Compound  Space group  Case  Theory  Remark  ΔE_sub [eV]
tetragonal Cu2LiSbSe4  I-42m  Pb dopant on a Sb site, 1 in 4  BEEF-vdW  doubtful: it includes the strain energy of another functional's geometry  0.02